Computed values

* Al2CTi6(111) surface [Fm-3m, No. 225], 4.7 Å film: HSE06 hybrid DFT electronic density of states near the Fermi level (within about 0.2 eV) 0.313 states/eV per atom, degree of spin polarisation around EF 11.95 %, largest local spin magnetic moment μ_spin 0.707 Bohr magnetons
* CaInNSr(001) surface [Cmcm, No. 63], 9.9 Å film: r2SCAN meta-GGA electronic density of states near the Fermi level (within about 0.2 eV) 0.436 states/eV per atom
* delta′-Ti2N [I41/amd]: r2SCAN meta-GGA electronic density of states near the Fermi level (within about 0.2 eV) 0.417 states/eV per atom
* Pd7Sc3(100) surface [C2/m, No. 12], 14.1 Å film: HSE12s electronic density of states near the Fermi level (within about 0.2 eV) 0.325 states/eV per atom
* NbTi(110) surface [P4/mmm, No. 123], 14.5 Å film: r2SCAN meta-GGA electronic density of states near the Fermi level (within about 0.2 eV) 1.493 states/eV per atom
* HfTi2Al2 [P4/mbm]: HSE06 hybrid DFT electronic density of states near the Fermi level (within about 0.2 eV) 0.732 states/eV per atom
* AsMgRu(10-10) surface [P-62m, No. 189], 17.3 Å film: rMS-RPBEl electronic density of states near the Fermi level (within about 0.2 eV) 0.524 states/eV per atom
* Al4RhRu3(100) surface [I4/mmm, No. 139], 6.3 Å film: HSE06 hybrid DFT (remark: doubtful) electronic density of states near the Fermi level (within about 0.2 eV) 0.320 states/eV per atom
* Al2La3Sn2(100) surface [Immm, No. 71], 11.0 Å film: HSE06 hybrid DFT electronic density of states near the Fermi level (within about 0.2 eV) 0.748 states/eV per atom
* MoN3W2(11-20) surface [P-6m2, No. 187], 5.7 Å film: DFT (PBEsol) electronic density of states near the Fermi level (within about 0.2 eV) 0.399 states/eV per atom
* C6Hf5Sc, (010) film, about 10 Å thick ({110} on the underlying cubic axes): HSE06 hybrid DFT electronic density of states near the Fermi level (within about 0.2 eV) 0.272 states/eV per atom
* CuNbPt(11-20) surface [P-6m2, No. 187], 4.3 Å film: DFT (PBEsol) electronic density of states near the Fermi level (within about 0.2 eV) 1.032 states/eV per atom